r2SCAN predicts that Sb on W's site in amorphous W50Si20N30 (mean over sites) (remark: a learned potential made the glass) has a Bader charge on the Sb atom of 0.29 e, a volume enclosed by the zero-flux surfaces around Sb of 19.7 Å³, a Sb magmom of 0 μB and a nearest-neighbour distance from Sb of 2.41 Å.